Simulation summary

We ran DFT (PBEsol) on the niobium tungsten carbide NbW7C8 (Fm-3m) and found that its N(E) within ~0.4 eV of EF is 0.473 states/eV per atom.

When a neutral H interstitial (H(i)) in ZrHfSe2Te2 (P3m1) (calculated in a cell of 24 atoms) is calculated with DFT (PBEsol), the N(E) within ~0.4 eV of EF is 0.268 states/eV per atom.

We ran r2SCAN meta-GGA on a neutral C-on-Si antisite defect (C(Si)) (site 2 of 4) in MoSi4C5 (P3m1) (calculated in a cell of 40 atoms) (remark: doubtful: the average over energy may be far from the value at the Fermi level itself, and can even change the other way) and found that its N(E) within ~0.4 eV of EF is 0.206 states/eV per atom.

When a neutral Ag-on-Sn antisite defect (Ag(Sn)) in ε-SnAg3 (Pmmn) (calculated in a cell of 32 atoms) is calculated with DFT (PBEsol), the N(E) within ~0.4 eV of EF is 0.280 states/eV per atom.

When Bi substituting for Ge (Bi(Ge)) in GeSi7 (R3) (substituted fraction x = 1/4) is calculated with r2SCAN meta-GGA, the N(E) within ~0.4 eV of EF is 0.157 states/eV per atom.

We ran WC on In substituting for Sn (In(Sn)) (site 1 of 3) in tin silicide Sn3Si5 (R3m) (substituted fraction x = 1/12) and found that its N(E) within ~0.4 eV of EF is 0.114 states/eV per atom.

We ran MS2 on Cl substituting for N (Cl(N)) (site 2 of 2) in Hf5CN4 (Immm) (x_Cl = 25%) and found that its N(E) within ~0.4 eV of EF is 0.389 states/eV per atom.

When Nb3AlCN3 (Pmm2) is calculated with DFT (PBE), the N(E) within ~0.4 eV of EF is 0.348 states/eV per atom.

When a sheet of TaWS4 is calculated with DFT-LDA, the N(E) within ~0.4 eV of EF is 0.446 states/eV per atom.

We ran r2SCAN meta-GGA on Ta substituting for W in ThWB4 (Cmmm) (1 in 4) and found that its N(E) within ~0.4 eV of EF is 0.230 states/eV per atom.

When the hafnium titanium nitride HfTi2N3 (P2/m) is calculated with r²SCAN+rVV10, the N(E) within ~0.4 eV of EF is 0.389 states/eV per atom.

When a neutral Mo vacancy in TaMo (Cmmm) (32-atom cell) is calculated with r²SCAN+SOC, the N(E) within ~0.4 eV of EF is 0.751 states/eV per atom.